Calculated properties

Mg3BN3 (P4/mmm), -1.6% biaxial strain in the (001) plane / HSE06 / calculated energy band gap 1.53 eV
RbO2Cl (Cmcm), (001) biaxial strain, ε = -1% / N12-SX / calculated energy band gap 4.37 eV
SrPdP (I41md), uniaxial strain ε = -1% along [100] / LDA / calculated energy band gap 0.00 eV
ordered Rb2S0.5Se0.5 (P4/mmm), in the K4SSe lattice / DD-RSH-CAM / calculated energy band gap 4.26 eV
BeMg3Te4 (I-42m) / PBEsol / calculated energy band gap 2.38 eV
InAl3As2P2 (P3m1) / LDA / calculated energy band gap 1.38 eV
La2TeSeH2 (P-6m2) / DSH / calculated energy band gap 2.68 eV
Si5C3 (I-42m), +3% [001] uniaxial strain, lateral dimensions fixed / HSE06 / calculated energy band gap 1.01 eV
Mo3PtSe8 (R-3) / PBEsol+SOC / calculated energy band gap 0.00 eV
Ta2ZnGa3 (R-3m) / HSE12s+SOC / calculated energy band gap 0.00 eV
LaCaCu2Ga2 (P-3m1) / r2SCAN / calculated energy band gap 0.00 eV
SrHfO3 (R-3), +1% biaxial strain in the (0001) plane / PBEsol / calculated energy band gap 4.46 eV; vs observed: unstrained SrHfO3 (cubic perovskite, Pm-3m): band gap = 6.1 eV